AgH2Pd2 in P-3m1, trigonal
functional: PBEsol with the coupling to phonons
electronic heat capacity coefficient γel: 3.77 mJ/(mol K²)

CaGe2Pd2 in I4/mmm, tetragonal
functional: r2SCAN, from the Fermi surface
mean plasma energy ħω_p: 5.47 eV

CuSbZn in F-43m, cubic
functional: isotropic Eliashberg theory in r2SCAN
isotropic Migdal–Eliashberg critical temperature: 0.3 K

O4SnZr in Pnc2, orthorhombic
functional: DFT (r2SCAN)
ε_elec from r2SCAN: 4.42

Ba2SrTeO6 in C2/m
functional: DFT (r2SCAN)
crystallographic density Dx: 6.12 g cm⁻³
formation energy with respect to competing phases: -45 meV per atom
energy of cohesion: 5.08 eV atom⁻¹

Mg2PdPt in P4/mmm, tetragonal
functional: phonons alone in PBEsol, at 300 K
electronic mean free path ℓ at T = 300 K: 42.6 nm

P2S6Th in P42/m, tetragonal
functional: r2SCAN+rVV10
heat of formation: -1.0 eV atom⁻¹

Au3Li2Mg in P-3m1, trigonal
functional: DFT (r2SCAN)
heat of formation: -0.6 eV atom⁻¹

Nb6SnBi in Pm-3, (201) surface
functional: DFT (PBEsol)
electron work function: 4.1 eV

AgS in P32, trigonal, element: S
functional: r2SCAN, initial state alone
site-averaged S 2p3/2 BE (initial-state approximation): 161.83 eV
range of initial-state S 2p3/2 binding energies across sites: 1.74 eV

AlBe2La in R3m, rhombohedral
functional: isotropic Eliashberg theory in PBEsol
isotropic Migdal–Eliashberg critical temperature: 0.3 K

Li2S3Si in Cmc21, orthorhombic
functional: hybrid DFT (HSE06)
calculated Eg^dir: 4.36 eV
crystallographic density Dx: 1.96 g cm⁻³
formation energy with respect to competing phases: 3 meV per atom
experimental value: density 1.97 g/cm³ (equilibrium orthorhombic, calculated from lattice parameters)